DFT-HSE06 gives H at an interstitial site near the interface between (1-100)-oriented 4H-SiC and its SiO₂ overlayer (depth of 1.8 Å in amorphous SiO₂ from interface 2, 1 O neighbor(s) in charge state +1, 1 O neighbor(s) in charge state -1) (remark: one site in one model; involves a charge that breaks a bond of the interface's own; the H stays a proton, with its electrons on the stack's own atoms; this method missed its lab check) an E(+1/0) − EV in terms of the 4H-SiC valence band edge of 0.93 eV, an EC − ε(+1/0) of 4H-SiC of 2.20 eV, a (+1/0) charge transition level above the a-SiO₂ VBM of 3.38 eV, a (+1/0) charge transition level below the CBM of amorphous SiO₂ of 4.09 eV, an E(0/-1) − EV in terms of the 4H-SiC valence band edge of 1.50 eV and an EC − ε(0/-1) of 4H-SiC of 1.63 eV.